Calculated properties

V_O defect in the interface region of a-HfO2 on a-In3GaZn2O8, site with 2 Hf, 1 In and 1 Zn neighbors in amorphous HfO2, 0.4 Å away from interface 1 by TASK (remark: one site in one model; shallow levels aren't counted; includes a wider rearrangement of the stack; a lower structure may be missing) -> thermodynamically stable charge state with E_F at the valence band maximum of amorphous In3GaZn2O8 2 e, charge state of lowest formation energy at the conduction band minimum of amorphous In3GaZn2O8 0.00 e